Calculations on BaSrMg4As4 (space group C2/m) with vdW-DF3-opt1 (remark: doubtful: it includes the strain energy of another functional's geometry) yield a ΔEf of -1.04 eV per atom.